First-principles data

* gaseous Mg(OH)(dmap), name: (1-dimethylamino-2-propoxo)(hydroxo)magnesium: ωB97M-V//ωB97X-D3(BJ) O 2p share of the orbital emptied by vertical ionization 75 %, H 1s share of the orbital emptied by vertical ionization 13 %, C 2p share of the orbital emptied by vertical ionization 8 %, root-mean-square radius of the orbital emptied by vertical ionization 1.4 Å